DFT results

Compound; Case; Method; Remark; Eb,p (classical, CC diagram, q = 0 before capture) [eV]; Marcus activation energy for hole capture by the defect in charge state 0 [eV]
monoclinic HfO2; Co on the Hf site, M_tot = 4 μ_B at q = +1, M_tot = 5 μ_B at q = 0, metastable state at q = +1; HISS; "the same atoms are lower as another defect; may be a broken-symmetry spin state; the host also self-traps holes; from an extrapolated curve; such barriers missed their lab check, and real ones can be far lower"; 0.05; 0.06